Computed values

atomic S adsorbed on Ru(0001), with a quarter layer of O in hcp hollows (2×2), coverage 0.99 per nm² | rev-vdW-DF2 | shortest S(adsorbate)-Ru(surface) bond length 2.32 Å